Calculated properties

Formula  Symmetry  Functional  Formation energy [eV/atom]
Na$_5$Ga$_2$  R-3m  PBEsol  0.01